Simulation summary

According to transition-state theory on rev-vdW-DF2//r²SCAN+rVV10 (no better than guessing on published processes), the initial uptake of B2H6 with no inhibitor on clean Si(100)-p(2×2) with buckled dimers vs. amorphous HfO2 with 6.7 OH/nm² (P_prec = 10 Pa) (remark: this method missed its lab check on sticking probabilities; first steps on ideal surfaces, not a film's selectivity; one patch of a glass that a learned potential made; the limits are for a further step that takes 1 s or no time; this approach missed its lab check on selectivity; uptake on HfO2 may be too low; uptake on bare Si may be too low) has a lower limit of the log10 uptake rate ratio (bare Si/HfO2) at 400 °C of 0.9, a lower limit of the log10 uptake rate ratio (bare Si/HfO2) at 500 °C of -0.7, a lower limit of the log10 uptake rate ratio (bare Si/HfO2) at 600 °C of -1.9, an upper bound on log₁₀[r_uptake(bare Si)/r_uptake(HfO2)] at T = 400 °C of 4.2, an upper bound on log₁₀[r_uptake(bare Si)/r_uptake(HfO2)] at T = 500 °C of 3.8 and an upper bound on log₁₀[r_uptake(bare Si)/r_uptake(HfO2)] at T = 600 °C of 3.5.